Simulation summary

Formula & Symmetry & Case & Method & Remark & Result \\
\hline
α-quartz SiO2(0001) with 9.7 geminal silanols per nm², after adding 2.8 HF per nm² & - & one impact of a neutral 25 eV Ar atom, incident along the normal, on a line that passes 1.49 Å from H 2.4 Å above the top and 1.65 Å from O 1.6 Å above the top, slab at 0 K, at the moment of the greatest force on the projectile & r²SCAN molecular dynamics & one trajectory, not a mean & force F exerted on the projectile 21.0 eV/Å; separation between the projectile and its nearest O neighbour 1.71 Å; depth z of the projectile (z = 0 at the topmost host atom, z > 0 below) -1.25 Å \\
amorphous In-Ga oxide (In:Ga = 2:1) & - & O atom (bonded to 2 In and 1 Ga; to 3 In and 1 Ga without the defect; 3.07 Å from the defect) at interstitial H (charge -1; as a hydroxyl; nearest metals Ga at 2.4 Å, In at 2.5 Å, In at 2.7 Å, In at 2.9 Å and In at 3.0 Å) & LAK on r²SCAN geometries & such values missed their lab check; a learned potential made the glass; the structure isn't a minimum in HSE06; it may ionize in a larger cell; metals trap two of the electrons, and in HSE06 such forms are almost never as stable as charge +1 & ¹⁷O quadrupolar coupling constant C_Q 3.73 MHz \\
bare (111)-oriented platinum surface & - & O atom (in CO; bonded to C) of the adsorbed product of the step Ni(CO)4 → Ni(CO)3* + CO*, adsorption density 0.94 nm⁻² & PBEsol ΔSCF on r²SCAN+rVV10 geometries & its lab check passed, but had no case like this; the program warned about the relaxation's electronic state; the product may have lower forms & E$_{B}$(O 1s) (E$_{F}$ = 0, calibrated to one experimental line) 530.48 eV \\
clean GaAs(111)A-2×2 & - & reaction Ga(CH3)3(g) → Ga(CH3)2* + CH3* (dissociative adsorption; Ga(CH3)2 goes to the As atom and CH3 to the Ga atom) at two bonded surface atoms (bare Ga and bare As), 1.66 nm² cell & rev-vdW-DF2//r²SCAN+rVV10 & not checked against measurements & E$_{ads}$ of the unreacted molecule (negative = bound) -0.53 eV; energy of reaction, from isolated reactants to product -0.89 eV \\
wurtzite AlN & P63mc & As on Al's site, charge -1, 1 unpaired electron, no free-carrier scattering, 1e20 defects/cm³ & PBEsol (partly with r²SCAN force constants) + T-matrix and Boltzmann transport & the same calculation in r2SCAN missed its lab check on dopants that give free carriers; leaves out scattering by the defect's spin or reorientation; from a small supercell, whose images affect the defect strongly & ⟨τ$_{ph}$-def⁻¹⟩ at 2 THz (mass difference only) 0.51 ns⁻¹; ⟨τ$_{ph}$-def⁻¹⟩ at 3 THz (mass difference only) 3.6 ns⁻¹; ⟨τ$_{ph}$-def⁻¹⟩ at 4 THz (mass difference only) 20 ns⁻¹; ⟨τ$_{ph}$-def⁻¹⟩ at 6 THz (mass difference only) 150 ns⁻¹; ⟨τ$_{ph}$-def⁻¹⟩ at 8 THz (mass difference only) 60 ns⁻¹; ⟨τ$_{ph}$-def⁻¹⟩ at 12 THz (mass difference only) 51 ns⁻¹ \\
SiH2Cl adsorbed on Co/Si-terminated CoSi(100) precovered with 1.9 (Cp) per nm² & - & 1.56 nm² cell & rev-vdW-DF2 & - & adsorbate net charge from Bader charge analysis -0.07 e; ΔΦ$_{ads}$ 0.13 eV; upper end of the adsorbate's harmonic vibrational spectrum 2080 cm-1 \\
(100) silicon with a 2×1 dimer reconstruction and every dimer atom singly H-terminated & - & etch step (*Si)2(*SiH)Si• + HBr(g) → (*Si)2(*SiH)SiBr + H(g) (the dangling bond taking Br from HBr), 1.18 nm² supercell & r²SCAN+rVV10 & - & Δμ$_{⊥}$ per cell (initial surface → TS, outward positive) -0.18 e Å; q$_{Hirshfeld}$(reacting Si, TS) 0.07 e; q$_{Hirshfeld}$(reacting Br, TS) -0.08 e; q$_{Hirshfeld}$(reacting H, TS) -0.02 e; change in supercell dipole along the outward surface normal, from the pre-reaction surface to the post-reaction surface free of gaseous products -0.12 e Å \\
uncovered (110) surface of SnO$_{2}$ with the rutile structure & - & ordered monolayer of the phosphonic acid C2H7O3P (R-PO(OH)2 → RPO3H* + H*, R = ethyl, H* on a surface anion), molecular coverage 3.11 nm⁻², 2 per periodic cell & rev-vdW-DF2 & not checked against measurements; sensitive to the slab's thickness; a proton has passed between the heads, so the equation gives their average form & energy change per molecule on reaction of the gas with the uncoated surface (negative if energy is released) -3.36 eV; areal reaction energy ΔE/A (uncoated surface and gas as reference, ΔE < 0 favorable) -10.4 eV/nm² \\